Computed values

1. Sn2Ge3C (P3m1): r²SCAN formation energy from the elements 0.41 eV/atom
2. YCuZnAl2 (#107): WC (remark: doubtful: it includes the strain energy of another functional's geometry) formation energy from the elements -0.46 eV/atom
3. Rb2NaSmCl6 (Fm-3m): r²SCAN formation energy from the elements -2.26 eV/atom
4. VN4 (P-1): r²SCAN (remark: not the ground state; doubtful) formation energy from the elements 0.16 eV/atom